DFT results

transition-state theory with Eckart tunneling on ωB97M-V//ωB97X-D3(BJ) predicts that the Co(acac)2 + AlH3 → CoH(acac) + AlH2(acac) ligand-transfer reaction in the gas phase (acac: acetylacetonate) (remark: not checked against measurements; in ωB97M-V at 300 °C it's limited by collisions, so only an upper bound; one step's saddle wasn't found in DFT; overstated, as the saddle lies below the reactants) has a log10 of the high-pressure-limit rate constant (cm³ molecule⁻¹ s⁻¹) at 100 °C of -9.4, a log10 of the high-pressure-limit rate constant (cm³ molecule⁻¹ s⁻¹) at 200 °C of -9.3, a log10 of the high-pressure-limit rate constant (cm³ molecule⁻¹ s⁻¹) at 300 °C of -9.3 and a log10 of the high-pressure-limit rate constant (cm³ molecule⁻¹ s⁻¹) at 400 °C of -9.2. transition-state theory with Eckart tunneling on PW6B95-D3(BJ)//ωB97X-D3(BJ) gives the addition reaction MoOCl4 + SiH2Cl2 → Mo(SiH2ClO)Cl5 in the gas phase (remark: not checked against measurements; may be far slower at low pressure) a log10 of the high-pressure-limit rate constant (cm³ molecule⁻¹ s⁻¹) at 100 °C of -28.8, a log10 of the high-pressure-limit rate constant (cm³ molecule⁻¹ s⁻¹) at 200 °C of -26.0, a log10 of the high-pressure-limit rate constant (cm³ molecule⁻¹ s⁻¹) at 300 °C of -24.1 and a log10 of the high-pressure-limit rate constant (cm³ molecule⁻¹ s⁻¹) at 400 °C of -22.7. transition-state theory with Eckart tunneling on r2SCAN-D4//ωB97X-D3(BJ) gives the gas-phase ligand exchange Ru(EtCp)2 + AlH3 → RuH(EtCp) + AlH2(EtCp) (remark: not checked against measurements; in ωB97M-V at 300 °C it's limited by the products' separation, so only an upper bound) a log10 of the high-pressure-limit rate constant (cm³ molecule⁻¹ s⁻¹) at 100 °C of -43.3, a log10 of the high-pressure-limit rate constant (cm³ molecule⁻¹ s⁻¹) at 200 °C of -35.3, a log10 of the high-pressure-limit rate constant (cm³ molecule⁻¹ s⁻¹) at 300 °C of -30.0 and a log10 of the high-pressure-limit rate constant (cm³ molecule⁻¹ s⁻¹) at 400 °C of -26.4. transition-state theory with Eckart tunneling on ωB97M-V//ωB97X-D3(BJ) (ωB97X-V for some structures) gives the gas-phase reaction MoOF4 + Si(OH)3(Si(OH)3) → MoO(Si(OH)3)F3 + SiF(OH)3 (second reactant: a molecular model of an oxygen vacancy, which is an Si-Si bond; surface modeled: silica) (remark: not checked against measurements; another of the model's groups binds in the highest saddle, which may lie too low) a log10 of the high-pressure-limit rate constant (cm³ molecule⁻¹ s⁻¹) at 100 °C of -25.1, a log10 of the high-pressure-limit rate constant (cm³ molecule⁻¹ s⁻¹) at 200 °C of -23.3, a log10 of the high-pressure-limit rate constant (cm³ molecule⁻¹ s⁻¹) at 300 °C of -22.0 and a log10 of the high-pressure-limit rate constant (cm³ molecule⁻¹ s⁻¹) at 400 °C of -21.1.